According to r²SCAN+rVV10, a Ru(0001) coating on Si3N4(10−10) (β-silicon nitride type) (remark: this method failed its lab check) has a work of separation of 2.77 J/m², a work of adhesion (at most twice the metal's surface energy) of 2.77 J/m² and a contact angle of 98 degrees.